Simulation summary

PdRh8 in I4/mmm, No. 139, B_i^{×}, simulation box of 27 atoms
functional: r2SCAN
largest shift of a host atom: 0.121 Å

ZnMoNb2 (110) surface in P4/mmm, No. 123, 11.5 Å thick film
functional: r2SCAN
surface energy: 2.3 J/m2

TaGdNaKO5 in P4/nmm, No. 129, S_O (4-fold site), 1 out of 20
functional: PBEsol
net spin moment of the cell: 28 μB
largest spin moment on one atom: 6.869 μB

YLa4Mg3 in P4/mmm, No. 123
functional: r2SCAN+D3(BJ)-ATM
density of states within about 0.4 eV of the Fermi level: 1.129 states/eV per atom

La2TaN3O in Immm, neutral Ta vacancy, 35-atom cell
functional: r2SCAN
remark: doubtful
net spin moment of the cell: 0.997 μB

Sc3Se2S2 (110) surface in C2/m, No. 12, 3.5 Å thick film
functional: r2SCAN
remark: doubtful: a missing or small moment may come from starting with too little spin, or none
density of states within about 0.2 eV of the Fermi level: 0.740 states/eV per atom

Rb2KYF6 in P21/c, neutral Y vacancy, 40-atom cell
functional: HSE06
calculated widest gap near the Fermi level: 3.968 eV
calculated gap between filled and empty levels: 0.605 eV
net spin moment of the cell: 3 μB
largest spin moment on one atom: 0.527 μB

ordered Sc3As2Te0.5S0.5 in C2/m, No. 12
functional: PBEsol
density of states within about 0.4 eV of the Fermi level: 0.339 states/eV per atom
shear modulus (Hill average): 58.87 GPa
Young's modulus (Hill average): 145.0 GPa
highest zone-centre vibration of the computed cell: 316.4 cm⁻¹
energy of mixing from Sc3As2S and Sc3As2Te in the Immm structure: 4.597 meV/atom
Poisson's ratio (Hill average): 0.231

TaHf3S2Se6 in P2/m, No. 10, sheet, number of layers: 1
functional: r2SCAN+SOC
remark: doubtful
density of states within about 0.2 eV of the Fermi level: 0.353 states/eV per atom

Co3Se4O10Cl2 in C2/m, No. 12, V_Se^{×}, 38-atom cell, chemical potentials of the pure elements
functional: PBEsol
defect formation energy: 1.8 eV

AlSc4YN6 (100) surface in C2/m, No. 12, 14.2 Å thick film
functional: r2SCAN+D3(BJ)
ionization energy: 3.1 eV

CdSb2 in I4122, Si substituting for Sb, 1 in 16
functional: r2SCAN
lattice constant a: 8.649 Å
lattice constant c: 5.038 Å
mean distance from the doped site to its 4 nearest neighbours: 2.599 Å
change in volume per atom: -2.237 %

MoNb2Se2Te4 in P3m1, No. 156, Sb_Te (site 3 of 4), 1 out of 16
functional: OFR2
remark: doubtful: the cells may differ in a second way, such as a distortion that only some of them made, so their differences needn't come from the stated change
density of states within about 0.4 eV of the Fermi level: 0.611 states/eV per atom

GaPt4Sc5 (110) surface in P4/mmm, No. 123, 7.0 Å thick film
functional: vdW-DF-C09
remark: doubtful: it includes the strain energy of another functional's geometry
surface energy: 1.7 J/m2

NaAg3ZrSe4 in P-43m, Sr substituting for Na, 1 in 4
functional: r2SCAN
substitution energy: -0.3 eV

ordered MgGeSb0.5AsP0.5 in C2, No. 5
functional: HSE06
mean distance from Sb to its 4 nearest neighbours: 2.706 Å
mean distance from P to its 4 nearest neighbours: 2.436 Å

Rb2Ni3S4 in Fmmm, neutral S-on-Ni antisite (site 2 of 2), 36-atom cell, from the pure elements
functional: HSE06
defect formation energy: 3.0 eV

Na2BaSiSe4 in I-42m, (100) surface, 3.7 Å film
functional: HSE12s
remark: doubtful: it includes the strain energy of another functional's geometry
surface energy: 0.3 J/m2

TaTi2Sb in P42/mmc, No. 131, V_Sb^{×}, 32-atom cell, chemical potentials of the pure elements
functional: r2SCAN
defect formation energy: 4.9 eV

Sc2MnCo2Al in C2/m
functional: r2SCAN
remark: doubtful: it includes the strain energy of another functional's geometry
energy of formation: -0.3 eV/atom

ThCr2Si2-type Co2RbSe2
functional: PBEsol
remark: doubtful: it relaxed to a cell whose proportions differ from the given one's by over 8%
volume: 20 Å³/atom

ordered Mg0.25Zn0.75S0.75Se0.25 (11-20) surface in P3m1, No. 156, 7.8 Å thick film
functional: PBEsol
ionization energy: 6.1 eV

half-Heusler NiZrGe, Sb_Ge, 1 out of 8
functional: r2SCAN
lattice constant a: 5.889 Å
mean distance from the doped site to its 4 nearest neighbours: 2.582 Å
change in volume per atom: 1.692 %

Ba2SeH2 (10-11) surface in P-3m1, No. 164, 10.4 Å thick film
functional: r2SCAN
surface energy: 0.7 J/m2